Simulation summary

formula	symmetry	system	method	remark	result
ordered MoS<sub>1.5</sub>Se<sub>0.5</sub>	#11	ultrathin sheet, 1-layer	rev-vdW-DF2	doubtful	E<sub>vac</sub> − E<sub>CBM</sub> 4.09 eV
rucklidgeite (PbBi<sub>2</sub>Te<sub>4</sub>)	-	ultrathin sheet, 1-layer	HSE06 hybrid DFT	-	ionisation energy 5.69 eV
ordered Sc<sub>0.5</sub>In<sub>0.5</sub>N(11-20) slab	#166	6.5 Å thick	DFT (PBEsol)	-	ionisation energy 4.35 eV
As1 Ge1 Se1	-	neutral missing As atom in a sheet, supercell of 24 atoms	r2SCAN meta-GGA	doubtful	WF 4.67 eV